DFT results

Within PET-OMat-S (machine-learned potential), a neutral Ni-on-Sn antisite (6-fold site) in Ni3Sn4 (R-3m) (28-atom cell, Sn-rich) is found to have a defect formation enthalpy ΔHf of 2.41 eV.